Calculated properties

We ran r2SCAN+rVV10 on a neutral In vacancy in In4Te3 [Pnnm] and found that its vacancy-induced Δμ_tot is 0.00 μ_B.

We ran DFT-r2SCAN on LaZrPt [No. 62] and found that its magnetic moment per atom is 0.00 μ_B/atom.

We ran r2SCAN+rVV10 on CsI₅(011) [No. 63] and found that its surface formation energy is 0.21 J m⁻².

We ran r2SCAN, quasi-harmonic to first order on FeB-type hafnium monosilicide and found that its mean linear thermal expansion coefficient at 300 K from r2SCAN is 7.5 ppm/K, its average linear thermal expansion coefficient from 300 to 1000 K calculated with r2SCAN is 8.1 ppm/K, its thermodynamic Gruneisen parameter γ_th at T = 300 K from the r2SCAN meta-GGA is 1.61 and its constant-volume thermal pressure coefficient at 300 K from the r2SCAN functional is 3.49 MPa/K.